Crystal; Space group; Method; Remark; Energy of mixing from Cd3ZnS2Se2 and Hg3ZnS2Se2 in the Pmm2 structure [meV/atom]
CdHg2ZnS2Se2; Pmm2; TPSS; doubtful: it includes the strain energy of another functional's geometry; 1.324